First-principles data

EAM (force field) gives Fe$_{2}$PtPd$_{4}$Ni$_{5}$ (space group Pm) ((001) biaxial strain, ε = +1.5%) an energy relative to the unstrained cell of 4.210 meV/atom and a mean in-plane stress, positive in tension of 3.503 GPa.
CHGNet 0.3.0 (machine-learned potential) gives HfPdAg (space group I4mm) (+1% strain along [110], no Poisson relaxation) an energy relative to the unstrained cell of 1.054 meV/atom and a uniaxial stress, positive in tension of 1.825 GPa.
PET-MAD-S 1.6 (machine-learned potential) gives LuBiO$_{4}$ (space group P2$_{1}$/c) (under uniaxial strain of +0.5% in the [001] direction) an energy relative to the unstrained cell of 0.198 meV/atom and a uniaxial stress, positive in tension of 0.946 GPa.
r²SCAN gives Ba$_{2}$WO$_{5}$ (space group Pnma) ((001) biaxial strain, ε = +0.5%) an energy relative to the unstrained cell of 0.231 meV/atom and a mean in-plane stress, positive in tension of 0.753 GPa.
PET-OMat-S (machine-learned potential) gives GdGa$_{2}$ (space group P6/mmm) (under uniaxial strain of +1% in the [1-100] direction) an energy relative to the unstrained cell of 0.913 meV/atom and a uniaxial stress, positive in tension of 1.376 GPa.
PET-OMAD-S (machine-learned potential) predicts that Ta$_{2}$Nb$_{2}$VN$_{5}$ (space group P-6m2) ((0001) biaxial strain, ε = +3%) has an energy relative to the unstrained cell of 35.07 meV/atom and a mean in-plane stress, positive in tension of 17.32 GPa.
r²SCAN gives CdZnSnO$_{4}$ (space group Pmma) (under uniaxial strain of -3% in the [001] direction) an energy relative to the unstrained cell of 4.523 meV/atom and a uniaxial stress, positive in tension of -3.498 GPa.
PET-OMat-S (machine-learned potential) predicts that In5GaAs2Sb4 (space group Cm) (-0.5% biaxial strain in the (010) plane) has an energy relative to the unstrained cell of 0.422 meV/atom and a mean in-plane stress, positive in tension of -0.413 GPa.